Simulation summary

Within r2SCAN meta-GGA, Rb4IrO6 (R-3c) is found to have a 5d-projected local density of states at the Fermi level per eV per iridium atom of 0.97 and a 2p-projected local density of states at the Fermi level per eV per oxygen atom of 0.30.
ZrPtSi (Pnma) was studied in r2SCAN meta-GGA, where its 4d-projected local density of states at the Fermi level per eV per zirconium atom equals 0.16, its 5d-projected local density of states at the Fermi level per eV per platinum atom equals 0.051 and its 3p-projected local density of states at the Fermi level per eV per silicon atom equals 0.031.
Within r²SCAN+U, Sr5Ca3Mn6Fe2O24 (Pm) is found to have a 4d-projected local density of states at the Fermi level per eV per strontium atom of 0.003, a 3d-projected local density of states at the Fermi level per eV per calcium atom of 0.003, a 3d-projected local density of states at the Fermi level per eV per manganese atom of 0.028, a 3d-projected local density of states at the Fermi level per eV per iron atom of 0.14 and a 2p-projected local density of states at the Fermi level per eV per oxygen atom of 0.081.
Within r²SCAN+rVV10, RbCuPuTeSe2 (P21/m) is found to have a 3d-projected local density of states at the Fermi level per eV per copper atom of 0.15, a 6d-projected local density of states at the Fermi level per eV per plutonium atom of 0.054, a 5f-projected local density of states at the Fermi level per eV per plutonium atom of 2.09, a 5s-projected local density of states at the Fermi level per eV per tellurium atom of 0.003, a 5p-projected local density of states at the Fermi level per eV per tellurium atom of 0.26 and a 4p-projected local density of states at the Fermi level per eV per selenium atom of 0.037.
Ca2NiAl4Si2 (I4/mmm) was studied in r2SCAN meta-GGA, where its 3d-projected local density of states at the Fermi level per eV per calcium atom equals 0.51, its 3d-projected local density of states at the Fermi level per eV per nickel atom equals 0.20, its 3p-projected local density of states at the Fermi level per eV per aluminum atom equals 0.11 and its 3p-projected local density of states at the Fermi level per eV per silicon atom equals 0.28.
FeRuIr3 (C2/m) was studied in r2SCAN meta-GGA, where its 3d-projected local density of states at the Fermi level per eV per iron atom equals 0.82, its 4d-projected local density of states at the Fermi level per eV per ruthenium atom equals 0.89 and its 5d-projected local density of states at the Fermi level per eV per iridium atom equals 0.66.
Within r²SCAN+U, PbCuOsO5 (C2/c) is found to have a 6s-projected local density of states at the Fermi level per eV per lead atom of 0.012, a 6p-projected local density of states at the Fermi level per eV per lead atom of 0.023, a 3d-projected local density of states at the Fermi level per eV per copper atom of 0.035, a 5d-projected local density of states at the Fermi level per eV per osmium atom of 0.20 and a 2p-projected local density of states at the Fermi level per eV per oxygen atom of 0.039.
Within r2SCAN meta-GGA, Mg3Ni2In4 (C2/m) is found to have a 3d-projected local density of states at the Fermi level per eV per nickel atom of 0.56, a 5s-projected local density of states at the Fermi level per eV per indium atom of 0.083 and a 5p-projected local density of states at the Fermi level per eV per indium atom of 0.39.